DFT results

Compound & Space group & Functional & Hole mass (harmonic mean over directions) [m_e] \\
\hline
monoclinic Mg2SeTe3Zn2 & Pm & LDA & 0.262 \\